Computed values

r²SCAN+rVV10 predicts that a film of Ir(001) on CuAlO2(01−12) (remark: this method failed a lab check: a work of adhesion's change between two substrates) has a work of separation of 1.77 J/m², a work of adhesion (at most twice the metal's surface energy) of 1.77 J/m² and a contact angle of 120 degrees. r²SCAN+rVV10 gives Cu(111) on Na2O(111) (antifluorite structure) (remark: this method failed a lab check: a work of adhesion's change between two substrates) a work of separation of 0.590 J/m², a work of adhesion (at most twice the metal's surface energy) of 0.588 J/m² and a contact angle of 133 degrees.